Calculated properties

KSrRhF6 (P312, no. 149) by DFT-r2SCAN → calculated direct gap E_g,dir 2.647 eV